Within r²SCAN+D3(BJ), CuO2F2 in C2/m is found to have a largest atomic spin magnetic moment of 0.777 μB.

Within HSE06, a KNaGdTaO5(100) slab in P4/nmm (8.5 Å thick film) is found to have a largest atomic spin magnetic moment of 6.952 μB.

Within r²SCAN+rVV10, MnS2 in P63mc is found to have a largest atomic spin magnetic moment of 3.164 μB. Experimentally, MnS2 (Pa-3) has an ordered moment of 5 μB (for Mn, 4.2 K).

Within HSE06, Rb2MoWCl12 in R-3m is found to have a largest atomic spin magnetic moment of 0.891 μB.

Within HSE06, a Ba2FeBiO6(110) slab in Fm-3m (8.7 Å thick film) (remark: not the ground state) is found to have a largest atomic spin magnetic moment of 4.136 μB.

BaMgLaRuO6 in I-4 was studied in vdW-DF2 (remark: not the ground state), where its largest atomic spin magnetic moment equals 1.900 μB.

Within LDA, Be_Si^{×} in orthorhombic BeSiN2 (32 atoms per supercell) (remark: doubtful: differences from other cells or methods may come from unequal k-meshes, smearings or other settings) is found to have a largest atomic spin magnetic moment of 0.062 μB.

Within HSE06, YNiO3 in Pnma is found to have a largest atomic spin magnetic moment of 1.159 μB. In experiments on YNiO3 (phase not stated), the ordered moment is 0.7 μB (for Ni, Ni4+ site, contracted octahedra, neutron diffraction).

Within PBEsol, TiVO4 in P-1 is found to have a largest atomic spin magnetic moment of 0.681 μB.

Cs_Ba (7-fold site) in Ba3VO6 in Cmc21 (8.33% Cs-doped) was studied in r2SCAN, where its largest atomic spin magnetic moment equals 0.679 μB.

Within HSE06, the (110) surface of rutile VO2 in P42/mnm (12.8 Å film) is found to have a largest atomic spin magnetic moment of 0.900 μB.

Within LDA, ZrCo5NiSi6 in Cmm2 (remark: doubtful: the smearing may have much effect on the result) is found to have a largest atomic spin magnetic moment of 0.000 μB.